Relaxed structures from a DFT study of these cases:
- the reaction CaCl2* + NH3(g) → CaCl2(NH3)* at a top Ca atom (originally bonded to 5 O) on bare CaO(100)
- the reaction CaCl2(NH3)* + 2 H* (on O) → Ca vacancy holding 2 H + CaCl2(NH3)(g) at a top Ca atom (originally bonded to 5 O) on bare CaO(100)
- the reaction Ca* + 2 HCl(g) + NH3(g) → Ca vacancy holding 2 H + CaCl2(NH3)(g) at a top Ca atom (originally bonded to 5 O) on bare CaO(100)
- the etch reaction CaO(s) + 2 HCl(g) + NH3(g) → CaCl2(NH3)(g) + H2O(g) of bulk CaO (Fm-3m)
- a top Ca atom (originally bonded to 5 O) carrying 2 Cl (the surface has 2 H on its O atoms) on bare CaO(100)
- a top Ca atom (originally bonded to 5 O) carrying 2 Cl and 1 NH3 (the surface has 2 H on its O atoms) on bare CaO(100)

They can include metastable forms and reference structures, such as a clean host or a free molecule. Learned potentials proposed many of the starting structures, and made any amorphous part.

A slab (48 Ca, 2 Cl, 5 H, 1 N and 48 O atoms), relaxed in r2SCAN+rVV10 with the first 24 atoms held:
104
Lattice="12.1866 0 0 4.6871 11.2492 0 0 0 27.5" pbc="T T F"
O 0 0.001 6.023
Ca 9.844 0.47 6
O 7.499 0.938 6.024
Ca 5.157 1.407 6
O 2.812 1.876 6.024
Ca 12.656 2.345 6
O 10.311 2.813 6.023
Ca 7.969 3.282 6
O 5.623 3.75 6.023
Ca 3.282 4.218 6.001
O 13.123 4.688 6.023
Ca 10.781 5.157 6.001
O 8.436 5.625 6.024
Ca 6.093 6.094 6
O 3.749 6.563 6.024
Ca 13.593 7.032 6
O 11.249 7.5 6.023
Ca 8.906 7.969 6
O 6.562 8.437 6.024
Ca 4.219 8.906 6.001
O 14.061 9.375 6.024
Ca 11.718 9.844 6
O 9.374 10.313 6.023
Ca 7.031 10.781 6
O 5.155 1.399 8.348
O 7.973 3.286 8.336
O 3.279 4.224 8.347
Ca 8.431 5.623 8.309
O 6.104 6.094 8.342
O 4.217 8.91 8.347
O 7.032 10.783 8.349
Ca 0.002 0.004 8.368
O 9.841 0.474 8.353
Ca 7.495 0.93 8.356
Ca 2.81 1.875 8.371
O 12.654 2.351 8.352
Ca 10.314 2.809 8.37
Ca 5.622 3.748 8.365
Ca 13.139 4.686 8.364
O 10.776 5.16 8.374
Ca 3.747 6.569 8.362
O 13.592 7.032 8.352
Ca 11.249 7.506 8.375
O 8.906 7.951 8.361
Ca 6.563 8.441 8.372
Ca 14.066 9.377 8.37
O 11.715 9.842 8.35
Ca 9.369 10.311 8.37
Ca 7.941 3.199 10.745
O 5.63 3.751 10.729
Ca 10.853 5.139 10.743
O 8.456 5.609 10.673
O 12.183 0.014 10.774
Ca 9.851 0.474 10.767
O 7.494 0.927 10.762
Ca 5.143 1.41 10.767
O 2.813 1.881 10.771
Ca 12.651 2.345 10.783
O 10.307 2.846 10.778
Ca 3.306 4.217 10.762
O 13.128 4.697 10.785
Ca 6.029 6.117 10.759
O 3.748 6.572 10.768
Ca 13.614 7.044 10.773
O 11.242 7.487 10.784
Ca 8.891 8.013 10.81
O 6.569 8.438 10.756
Ca 4.23 8.921 10.769
O 14.059 9.385 10.77
Ca 11.72 9.857 10.755
O 9.371 10.303 10.784
Ca 7.021 10.779 10.77
H 8.359 5.403 11.614
O 7.965 3.339 12.997
O 6.102 6.092 13.003
O 9.827 0.487 13.093
Ca 7.477 0.947 13.136
O 5.156 1.385 13.092
Ca 2.828 1.871 13.135
O 12.66 2.369 13.093
O 3.297 4.23 13.087
Ca 13.248 4.672 13.148
O 10.894 5.222 13.087
O 13.606 7.04 13.097
Ca 11.266 7.595 13.122
O 8.928 7.9 13.104
O 4.203 8.935 13.075
Ca 14.08 9.392 13.138
O 11.714 9.863 13.086
O 7.032 10.804 13.083
Ca 12.19 0.026 13.152
Ca 10.231 2.779 13.228
Ca 5.658 3.763 13.201
Ca 3.787 6.59 13.167
Ca 9.354 10.32 13.166
Ca 6.533 8.48 13.264
H 10.662 5.069 14.027
Ca 8.1 5.849 14.048
N 6.179 4.129 15.747
Cl 9.79 4.287 15.704
Cl 6.86 7.489 15.854
H 7.113 3.817 16.013
H 6.116 5.101 16.061
H 5.536 3.606 16.333

A slab (48 Ca, 2 Cl, 5 H, 1 N and 48 O atoms), relaxed in r2SCAN+rVV10 with the first 24 atoms held:
104
Lattice="12.1866 0 0 4.6871 11.2492 0 0 0 27.5" pbc="T T F"
O 0 0.001 6.023
Ca 9.844 0.47 6
O 7.499 0.938 6.024
Ca 5.157 1.407 6
O 2.812 1.876 6.024
Ca 12.656 2.345 6
O 10.311 2.813 6.023
Ca 7.969 3.282 6
O 5.623 3.75 6.023
Ca 3.282 4.218 6.001
O 13.123 4.688 6.023
Ca 10.781 5.157 6.001
O 8.436 5.625 6.024
Ca 6.093 6.094 6
O 3.749 6.563 6.024
Ca 13.593 7.032 6
O 11.249 7.5 6.023
Ca 8.906 7.969 6
O 6.562 8.437 6.024
Ca 4.219 8.906 6.001
O 14.061 9.375 6.024
Ca 11.718 9.844 6
O 9.374 10.313 6.023
Ca 7.031 10.781 6
O 9.845 0.468 8.347
O 5.16 1.403 8.346
O 12.658 2.344 8.348
O 7.973 3.292 8.342
O 3.274 4.221 8.348
Ca 8.432 5.621 8.309
O 6.098 6.097 8.336
O 13.59 7.029 8.35
Ca 0.004 0.001 8.368
Ca 7.505 0.934 8.361
Ca 2.811 1.874 8.37
Ca 10.315 2.812 8.372
Ca 5.622 3.749 8.365
Ca 13.121 4.683 8.37
O 10.764 5.164 8.363
Ca 3.741 6.562 8.356
Ca 11.255 7.498 8.375
O 8.907 7.963 8.373
Ca 6.559 8.442 8.37
O 4.222 8.904 8.352
Ca 14.065 9.378 8.369
O 11.718 9.843 8.352
Ca 9.379 10.327 8.364
O 7.036 10.777 8.351
O 5.628 3.755 10.729
O 8.428 5.65 10.674
Ca 6.005 6.101 10.744
Ca 8.917 8.043 10.742
Ca 9.861 0.475 10.769
O 7.507 0.933 10.768
Ca 5.164 1.431 10.761
O 2.818 1.874 10.771
Ca 12.65 2.336 10.77
O 10.315 2.819 10.756
Ca 7.966 3.214 10.759
Ca 3.278 4.206 10.767
O 13.114 4.688 10.783
Ca 10.816 5.126 10.81
O 3.736 6.563 10.761
Ca 13.605 7.029 10.754
O 11.234 7.499 10.784
O 6.59 8.421 10.778
Ca 4.226 8.912 10.767
O 14.07 9.369 10.77
Ca 11.737 9.859 10.772
O 9.385 10.312 10.784
Ca 7.029 10.777 10.782
O 4.698 11.241 10.774
H 8.2 5.638 11.614
O 7.971 3.292 13.003
O 6.138 6.07 12.996
O 9.864 0.444 13.074
O 5.172 1.418 13.086
Ca 2.816 1.89 13.135
O 12.676 2.337 13.083
O 3.26 4.227 13.091
O 10.726 5.203 13.106
Ca 3.749 6.538 13.136
O 13.609 7.02 13.086
Ca 11.344 7.48 13.121
O 9.01 8.049 13.087
O 4.228 8.884 13.092
Ca 14.085 9.385 13.138
O 11.731 9.853 13.096
Ca 9.407 10.434 13.147
O 7.056 10.776 13.093
Ca 7.539 0.962 13.167
Ca 5.649 3.777 13.201
Ca 13.123 4.666 13.165
Ca 6.498 8.374 13.228
Ca 4.712 11.243 13.152
Ca 10.34 2.769 13.264
Ca 8.52 5.227 14.05
H 8.78 7.892 14.027
N 6.188 4.106 15.747
Cl 7.723 7.385 15.703
Cl 9.55 3.451 15.858
H 6.255 5.087 16.019
H 7.064 3.677 16.055
H 5.461 3.706 16.333

A slab (48 Ca, 2 Cl, 5 H, 1 N and 48 O atoms), relaxed in r2SCAN+rVV10 with the first 24 atoms held:
104
Lattice="12.1866 0 0 4.6871 11.2492 0 0 0 27.5" pbc="T T F"
O 0 0.001 6.023
Ca 9.844 0.47 6
O 7.499 0.938 6.024
Ca 5.157 1.407 6
O 2.812 1.876 6.024
Ca 12.656 2.345 6
O 10.311 2.813 6.023
Ca 7.969 3.282 6
O 5.623 3.75 6.023
Ca 3.282 4.218 6.001
O 13.123 4.688 6.023
Ca 10.781 5.157 6.001
O 8.436 5.625 6.024
Ca 6.093 6.094 6
O 3.749 6.563 6.024
Ca 13.593 7.032 6
O 11.249 7.5 6.023
Ca 8.906 7.969 6
O 6.562 8.437 6.024
Ca 4.219 8.906 6.001
O 14.061 9.375 6.024
Ca 11.718 9.844 6
O 9.374 10.313 6.023
Ca 7.031 10.781 6
O 9.842 0.469 8.349
O 12.651 2.346 8.349
O 7.967 3.282 8.34
O 3.277 4.219 8.348
Ca 13.141 4.683 8.345
O 10.797 5.158 8.319
Ca 7.496 0.951 8.37
O 5.149 1.404 8.353
Ca 2.807 1.869 8.369
Ca 10.3 2.8 8.353
Ca 5.629 3.756 8.37
Ca 8.426 5.625 8.352
O 6.095 6.096 8.351
Ca 3.765 6.562 8.373
O 13.591 7.032 8.353
Ca 11.249 7.515 8.357
O 8.909 7.974 8.367
Ca 6.563 8.429 8.376
O 4.221 8.906 8.356
Ca 14.064 9.38 8.368
O 11.715 9.844 8.352
Ca 9.368 10.312 8.372
O 7.028 10.775 8.356
Ca 4.687 11.248 8.369
Ca 10.801 5.128 10.613
Ca 5.153 1.426 10.745
Ca 3.283 4.221 10.741
O 8.508 5.639 10.7
Ca 13.603 7.037 10.743
Ca 11.713 9.864 10.747
O 12.178 0 10.778
Ca 9.833 0.494 10.758
O 7.487 0.94 10.769
O 2.796 1.874 10.773
Ca 12.627 2.34 10.759
O 10.308 2.83 10.765
Ca 7.977 3.336 10.796
O 5.6 3.749 10.759
O 13.109 4.694 10.775
Ca 6.149 6.073 10.818
O 3.743 6.562 10.777
O 11.249 7.505 10.794
Ca 8.892 7.924 10.772
O 6.573 8.422 10.812
Ca 4.225 8.899 10.761
O 14.058 9.377 10.775
O 9.367 10.303 10.797
Ca 7.021 10.761 10.771
H 9.832 5.594 12.518
O 10.609 5.279 13.016
Ca 12.169 0.018 13.134
O 9.826 0.47 13.084
Ca 7.485 0.953 13.13
O 5.107 1.409 13.095
Ca 2.757 1.871 13.115
O 12.612 2.381 13.086
O 7.875 3.244 13.059
O 3.206 4.213 13.088
Ca 13.15 4.665 13.109
O 6.021 6.053 13.097
Ca 3.73 6.551 13.129
O 13.566 7.016 13.095
Ca 11.363 7.595 13.117
O 4.19 8.911 13.095
Ca 14.082 9.411 13.123
O 11.708 9.86 13.091
Ca 9.36 10.425 13.128
O 7.008 10.783 13.094
Ca 5.534 3.71 13.164
O 8.998 8.033 13.155
Ca 6.447 8.429 13.249
Ca 10.239 2.769 13.278
Ca 8.004 5.284 14.037
H 8.763 7.901 14.096
Cl 7.532 7.506 15.736
Cl 9.645 3.804 15.793
N 6.303 4.154 15.782
H 5.552 3.577 16.147
H 7.172 3.752 16.146
H 6.204 5.063 16.232

A slab (48 Ca, 2 Cl, 5 H, 1 N and 48 O atoms), relaxed in r2SCAN+rVV10 with the first 24 atoms held:
104
Lattice="12.1866 0 0 4.6871 11.2492 0 0 0 27.5" pbc="T T F"
O 0 0.001 6.023
Ca 9.844 0.47 6
O 7.499 0.938 6.024
Ca 5.157 1.407 6
O 2.812 1.876 6.024
Ca 12.656 2.345 6
O 10.311 2.813 6.023
Ca 7.969 3.282 6
O 5.623 3.75 6.023
Ca 3.282 4.218 6.001
O 13.123 4.688 6.023
Ca 10.781 5.157 6.001
O 8.436 5.625 6.024
Ca 6.093 6.094 6
O 3.749 6.563 6.024
Ca 13.593 7.032 6
O 11.249 7.5 6.023
Ca 8.906 7.969 6
O 6.562 8.437 6.024
Ca 4.219 8.906 6.001
O 14.061 9.375 6.024
Ca 11.718 9.844 6
O 9.374 10.313 6.023
Ca 7.031 10.781 6
O 9.843 0.466 8.34
O 5.162 1.409 8.349
O 12.66 2.344 8.341
O 3.28 4.22 8.349
Ca 8.435 5.62 8.319
O 13.586 7.028 8.348
O 4.218 8.903 8.347
O 7.037 10.777 8.349
Ca 0.003 0 8.362
Ca 7.503 0.935 8.365
Ca 2.816 1.876 8.366
Ca 10.315 2.812 8.37
O 7.971 3.295 8.356
Ca 5.627 3.753 8.372
Ca 13.123 4.685 8.366
O 10.765 5.161 8.357
O 6.102 6.096 8.353
Ca 3.739 6.562 8.361
Ca 11.253 7.497 8.374
O 8.904 7.962 8.37
Ca 6.556 8.44 8.369
Ca 14.057 9.373 8.364
O 11.714 9.844 8.35
Ca 9.38 10.327 8.362
Ca 9.854 0.46 10.749
Ca 12.661 2.332 10.749
O 10.315 2.808 10.745
O 8.428 5.647 10.703
Ca 8.931 8.042 10.735
O 7.506 0.942 10.772
Ca 5.168 1.426 10.763
O 2.828 1.875 10.761
Ca 7.983 3.217 10.785
O 5.642 3.768 10.763
Ca 3.268 4.215 10.766
O 13.122 4.683 10.773
Ca 10.832 5.131 10.804
Ca 6.015 6.109 10.775
O 3.73 6.564 10.756
Ca 13.58 7.028 10.766
O 11.22 7.494 10.785
O 6.574 8.424 10.771
Ca 4.199 8.913 10.75
O 14.057 9.363 10.759
Ca 11.728 9.846 10.781
O 9.38 10.321 10.78
Ca 7.031 10.788 10.77
O 4.698 11.237 10.757
H 8.36 5.622 11.669
O 9.858 0.425 13.04
O 12.697 2.316 13.046
O 8.855 8.08 13.036
O 5.178 1.436 13.092
Ca 2.819 1.893 13.13
O 7.972 3.301 13.074
Ca 5.661 3.81 13.127
O 3.267 4.22 13.091
O 10.769 5.137 13.076
O 6.005 6.124 13.073
Ca 3.71 6.552 13.139
O 13.578 7.02 13.09
Ca 6.475 8.401 13.116
O 4.205 8.905 13.078
Ca 14.061 9.384 13.134
O 11.715 9.861 13.088
O 7.045 10.776 13.091
Ca 4.706 11.237 13.138
Ca 7.541 0.956 13.179
Ca 10.39 2.708 13.196
Ca 13.112 4.654 13.175
Ca 11.317 7.464 13.232
Ca 9.408 10.43 13.154
H 8.984 7.87 13.984
Ca 8.779 5.078 14.292
Cl 9.866 7.316 15.719
Cl 9.947 3.136 15.848
N 7.369 5.083 16.421
H 6.388 5.21 16.634
H 7.682 4.219 16.853
H 7.874 5.83 16.893

A molecule (1 Ca, 2 Cl, 3 H and 1 N atoms), relaxed in r2SCAN+rVV10:
7
pbc="F F F"
Ca 0.506 0.517 -1.236
Cl -0.543 -0.332 -3.314
Cl 1.997 1.963 0.142
N -0.417 -0.46 0.833
H -0.239 -1.441 1.022
H -1.403 -0.318 1.024
H 0.099 0.071 1.53
